According to GW (G₀W₀@PBEsol), the (100) surface of Y2Se2Te (Immm) (8.4 Å film) has a calculated lowest direct bandgap of 2.814 eV.
At the HISS level, Zn2Hg2S3Te (11-20) (#156) (8.1 Å film) shows a calculated lowest direct bandgap of 2.114 eV.